Computed values

formula	case	method	solute-to-nearest-Mo distance for the Sn solute [angstrom]	Bader charge of the Sn solute [e]	volume of the Voronoi polyhedron around the Sn solute [Å3]
Sn at the Σ17 (530)[001] STGB in bcc Mo	most stable solute configuration, Γ = 1/0.87 atoms/nm²	r2SCAN	2.77	-0.20	18.6